Si(100)-(2×1), with one H on each dimer atom, etch step H2O2(g) → H2O (near the surface, with no covalent bond to it) + O (on the site's own Si and its neighbour Si), with the surface's Si-Si parted (the first reaction of H2O2 near the Si-O back bond of (*O)(*Si)(*SiH)SiH; O inserted in one of its back bonds), 1.18 nm² cell by RPBE//r2SCAN+rVV10 (remark: r2SCAN+rVV10 missed its lab check on barriers; another bond may react more easily) -> E$_a$ (from the adsorbed state) 0.47 eV, saddle-point energy relative to the separated-reactant asymptote 0.55 eV, reverse barrier 5.44 eV, overall activation barrier ΔE‡ (largest uphill difference between any state and a subsequent one) 0.55 eV
SiO$_2$ (amorphous, free surface OH: 1.4 nm⁻²), etch step (*O)3SiF + HF(g) → (*O)2SiF2 + *OH (HF breaking the Si-O back bond), reacting Si: initial d(Si-F) = 1.58 Å, d(Si-O) = 1.62, 1.64, 1.66 Å, 1.66 Å bond broken, 1.45 nm² supercell by RPBE//r2SCAN+rVV10 (remark: r2SCAN+rVV10 missed its lab check on barriers; one patch of a glass that a learned potential made; one site of one small amorphous model; the surface is metastable, as it has a lower form) -> E$_a$ (from the adsorbed state) 1.03 eV, saddle-point energy relative to the separated-reactant asymptote 0.88 eV, reverse barrier 2.21 eV